{"compound": "monoclinic HfO₂", "space_group": "P2₁/c", "system": "Li–La complex (Liᵢ–La_Hf), defect charge of 0", "method": "r2SCAN", "q_Bader(O) averaged over 2 atoms 4.3 Å from the defect center [e]": -1.36, "QTAIM charge of a single O atom 4.7 Å away from the defect centre [e]": -1.35}